Within r²SCAN+rVV10//rev-vdW-DF2, the reaction Si3H8* → SiH3SiHSiH3* + H* on Si-terminated tetragonal MoSi2(112) precovered with 12.1 O per nm² (1.24 nm² cell) (remark: the same calculation in rev-vdW-DF2 missed its lab check on clean surfaces' barriers; the layer has a lower arrangement that the search missed; the surface itself rearranges; may include a further rebuilding of the surface; it binds differently on the clean surface) is found to have a TS energy shift, covered minus clean surface, gas-referenced of 0.60 eV. A suspended (110)-oriented film, 0.8 nm in thickness, of CoAl in Pm-3m (4 atomic planes, ordered array of 8.9 N adatoms per nm² on the upper surface, at 300 K, current flow in the [001] direction) was studied in r²SCAN on rescaled PBEsol geometries (remark: not checked against measurements), where its ballistic Landauer conductance per unit width at μ − E_F = -0.2 eV equals 7.33 G₀/nm, its ballistic Landauer conductance per unit width at μ − E_F = -0.1 eV equals 4.71 G₀/nm, its ballistic Landauer conductance per unit width at μ − E_F = +0.1 eV equals 5.81 G₀/nm and its ballistic Landauer conductance per unit width at μ − E_F = +0.2 eV equals 5.06 G₀/nm. Within r2SCAN, diffusion of the Al vacancy along the Σ5 (310)[001] symmetric tilt grain boundary in L12 Al3Sc (remark: not checked against measurements) is found to have a segregation energy relative to the same defect in bulk Al3Sc (negative = favourable) of -1.12 eV. the reaction Ta(C2H4)Br4* → TaBr4* + C2H4* on Al-terminated Al3Ta(110) was studied in optB88-vdW//rev-vdW-DF2 (remark: the same calculation in rev-vdW-DF2 missed its lab check), where its barrier height from the adsorbed reactant to the transition state equals 0.62 eV. An F atom (bonded to 3 Ru of the surface) of reacted CF (split into CO (with O from the slab, on Ru) and F (on Ru)) on 0.25 ML O(hcp)/Ru(0001)-(2×2) (surface coverage 0.99 nm⁻²) was studied in PBEsol ΔSCF on r²SCAN+rVV10 geometries (remark: not checked against measurements; other products may be lower), where its ΔBE(F 1s) vs. F bonded to H in HF(g) (adsorbate-free surface work function Φ added) equals -5.81 eV. Within harmonic transition-state theory on rev-vdW-DF2, H2O* + F* -> HF* + OH* on Rh (211) (remark: this method missed its lab check on barriers; the saddle is mainly another motion than the bond's breaking) is found to have a log10 of the forward rate constant in s⁻¹ at 200 °C, per site at unit coverages of 9.3, a log10 of the forward rate constant in s⁻¹ at 300 °C, per site at unit coverages of 9.6, a log10 of the forward rate constant in s⁻¹ at 400 °C, per site at unit coverages of 9.8 and a log10 of the reverse reaction rate per site in s⁻¹ at unit coverages and 300 °C of 10.7. In the lab, CdSe (P63mc) shows a defect level above the valence band of 0.109 eV (for Li, acceptor). Within r²SCAN+rVV10 with HSE06 band edges + a hydrogenic model with r²SCAN's band mass, Li on Cd's site in wurtzite CdSe in P63mc (remark: spin-orbit coupling matters here, and is left out; this method missed its lab check) is found to have an ε(-/0) − E_v of 0.10 eV and an E_c − ε(-/0) of 1.49 eV. Within PBE0-D3(BJ)//ωB97X-D3(BJ), the OH⁻ + GeCl3 fragmentation channel in DEA to gaseous GeCl3(OH) (remark: not checked against measurements) is found to have a thermochemical reaction threshold ΔE(0 K) of 2.39 eV. Within PBEsol (partly with r²SCAN force constants) + T-matrix and Boltzmann transport, Zn on C's site in 3C-SiC in F-43m (charge +4, Zn relaxed off the site, like an interstitial beside a vacancy, no free-carrier scattering, 1e20 defects/cm³) (remark: the same calculation in r2SCAN missed its lab check on dopants that give free carriers; the defect's scattering is probably a little low; may not be converged in the phonon mesh; from a small supercell, whose images affect the defect strongly) is found to have a lattice thermal conductivity κ_L at 200 K of 204 W m-1 K-1, a lattice thermal conductivity κ_L at 400 K of 125 W m-1 K-1 and a lattice thermal conductivity κ_L at 600 K of 92.9 W m-1 K-1. a free pair of neutral rubidium and bismuth atoms (different orbitals for different spins, lowest state found) was studied in scalar-relativistic r²SCAN, where its expectation value of the total spin-squared operator S² at r = 0.8 Å equals 0.00, its expectation value of the total spin-squared operator S² at r = 0.9 Å equals 0.00, its expectation value of the total spin-squared operator S² at r = 1 Å equals 0.00, its expectation value of the total spin-squared operator S² at r = 1.1 Å equals 0.00, its expectation value of the total spin-squared operator S² at r = 1.2 Å equals 0.00 and its expectation value of the total spin-squared operator S² at r = 1.3 Å equals 0.00. Within r²SCAN on r²SCAN+rVV10 geometries, the 180° domain wall on (100) in tetragonal PbTi0.500Zr0.500O3 (one random arrangement of 180 sites) (remark: not checked against measurements; the walls aren't all flat) is found to have a wall energy of 126 mJ/m² and a mean DW migration barrier, planar wall, per step of 32 mJ/m². the Cl⁻ + PCl2⁺ ion-pair channel of gas-phase PCl3 under electron impact was studied in r²SCAN-D4//ωB97X-D3(BJ) (remark: not checked against measurements), where its thermochemical reaction threshold ΔE(0 K) equals 8.35 eV. Within PW6B95-D3(BJ)//ωB97X-D3(BJ), the pre-reaction complex of the gas-phase insertion AlH(CH3)2 + SiCl2 → Al(SiHCl2)(CH3)2 (singlet state) (remark: not checked against measurements) is found to have a ΔH(298 K) relative to separated reactants of -78.5 kJ/mol. Interstitial F in Mo in Im-3m (under 1 bar of F2, if no compound forms) was studied in r²SCAN+rVV10 on rescaled r²SCAN geometries (remark: not checked against measurements), where its log₁₀ c_eq (dissolved F atoms per host atom, T = 100 °C) equals -23.3, its log₁₀ c_eq (dissolved F atoms per host atom, T = 400 °C) equals -14.7 and its log₁₀ c_eq (dissolved F atoms per host atom, T = 800 °C) equals -10.6. A Ge dopant on an Al site in alpha-Al2O3 in R-3c (defect charge of +1) was studied in r2SCAN (remark: such values missed their lab check), where its O 1s binding-energy shift from the defect-free crystal in the initial-state approximation (average of 3 atoms 1.8 Å from the defect center) equals 1.17 eV, its O 1s binding-energy shift from the defect-free crystal in the initial-state approximation (average of 3 atoms 2.0 Å from the defect center) equals 0.99 eV and its O 1s binding-energy shift from the defect-free crystal in the initial-state approximation (average of 3 atoms 3.2 Å from the defect center) equals 0.40 eV. Within transition-state theory with Eckart tunneling on r²SCAN-D4//ωB97X-D3(BJ), the gas-phase reaction MoF6 + cyclo[NHSiH2NHSiH2] → Mo(NHSiH2NHSiH2F)F5 (second reactant: a molecular model of a silazane ring of two Si; surface modeled: silicon nitride) (remark: not checked against measurements; a structure keeps a stray imaginary mode; overstated, as the saddle lies below the reactants) is found to have a log₁₀ of the second-order rate constant (cm³ molecule⁻¹ s⁻¹) in the infinite-pressure limit at 100 °C of -13.6, a log₁₀ of the second-order rate constant (cm³ molecule⁻¹ s⁻¹) in the infinite-pressure limit at 200 °C of -14.0, a log₁₀ of the second-order rate constant (cm³ molecule⁻¹ s⁻¹) in the infinite-pressure limit at 300 °C of -14.2 and a log₁₀ of the second-order rate constant (cm³ molecule⁻¹ s⁻¹) in the infinite-pressure limit at 400 °C of -14.3.